We ran r2SCAN's bands fitted to HSE06's (with spin-orbit coupling) on Li₃PbSb₃Te₇ (space group R3, rhombohedral) (temperature: 600, bands: hse06, carriers: electrons, doping: 19) and found that its HSE06 band gap of the underlying bands, including spin–orbit coupling is 0.60 eV.